Computed values

bare NiSi(010), in the setting Pnma, whose b is the shortest axis versus amorphous SiO2 with 4.1 OH per nm², initial uptake of tricarbonyl(trimethylenemethane)ruthenium after the inhibitor aniline (100 Pa; a layer with a one-molecule gap in each cell wherever it stays), partial pressure of the precursor: 10 Pa by transition-state theory on r2SCAN+rVV10 (no better than guessing on published processes) (remark: this method missed its lab check on sticking probabilities; first steps on ideal surfaces, not a film's selectivity; one patch of a glass that a learned potential made; the limits are for a further step that takes 1 s or no time; the reference surface relaxed to a lower form; the slab has a lower form; this approach missed its lab check on selectivity; uptake on NiSi(010) is rough) => lower bound on log10 of the NiSi(010):SiO₂ uptake-rate ratio at 250 °C 0.5, lower bound on log10 of the NiSi(010):SiO₂ uptake-rate ratio at 350 °C -0.5, upper limit of log10 of the uptake rate on NiSi(010) over that on SiO₂ at 250 °C 2.0, upper limit of log10 of the uptake rate on NiSi(010) over that on SiO₂ at 350 °C 2.8